{"compound": "TaTi₂NiSi₄", "space_group": "Pm, No. 6", "method": "PET-OMat-S (machine-learned potential)", "lowest optical phonon at the zone centre (negative if imaginary) [cm⁻¹]": 124.0}
{"compound": "B2 NiAl", "space_group": "Pm3̄m, No. 221", "system": "+2% uniaxial strain along [111]", "method": "r2SCAN", "lowest optical phonon at the zone centre (negative if imaginary) [cm⁻¹]": 283.4}
{"compound": "TiCoSi", "space_group": "P-62m", "system": "+0.5% biaxial strain in the (0001) plane", "method": "PBE", "lowest optical phonon at the zone centre (negative if imaginary) [cm⁻¹]": 95.07}
{"compound": "GeSi₃", "space_group": "P4̄m2, No. 115", "system": "+2% biaxial strain in the (100) plane, other dimensions held", "method": "GFN1-xTB (tight binding)", "lowest optical phonon at the zone centre (negative if imaginary) [cm⁻¹]": 108.5}
{"compound": "SiWO₅", "space_group": "Pmma, No. 51", "method": "PET-OMat-S (machine-learned potential)", "lowest optical phonon at the zone centre (negative if imaginary) [cm⁻¹]": -89.99}
{"compound": "w-BN", "space_group": "P6₃mc, No. 186", "system": "-2.4% biaxial strain in the (0001) plane", "method": "PET-OMAD-S (machine-learned potential)", "lowest optical phonon at the zone centre (negative if imaginary) [cm⁻¹]": 443.6}
{"compound": "In₅ScN₆", "space_group": "R3, No. 146", "method": "SevenNet-l3i5 (machine-learned potential)", "lowest optical phonon at the zone centre (negative if imaginary) [cm⁻¹]": 84.46}
{"compound": "SbInSe2Te", "system": "sheet, +1% biaxial strain in its plane", "method": "PET-OMAD-S (machine-learned potential)", "lowest optical phonon at the zone centre (negative if imaginary) [cm⁻¹]": 31.07}
{"compound": "TlI", "system": "sheet, +0.5% biaxial strain in its plane", "method": "PBE", "lowest optical phonon at the zone centre (negative if imaginary) [cm⁻¹]": 19.74}
{"compound": "Si3C2Ge", "space_group": "Cm", "method": "PET-MAD-S 1.6 (machine-learned potential)", "lowest optical phonon at the zone centre (negative if imaginary) [cm⁻¹]": 92.41}
{"compound": "Al₃P₂As", "space_group": "P3m1, No. 156", "method": "MACE-MPA-0 (machine-learned potential)", "lowest optical phonon at the zone centre (negative if imaginary) [cm⁻¹]": 83.52}
{"compound": "ZnO", "space_group": "F4̄3m, No. 216", "system": "-3% uniaxial strain along [111]", "method": "PBEsol", "lowest optical phonon at the zone centre (negative if imaginary) [cm⁻¹]": 388.2}